Calculated properties

We ran r2SCAN+rVV10 on TaV₂WTe₈ (Imm2, #44) and found that its magnetic moment per atom is 0.18 μB per atom.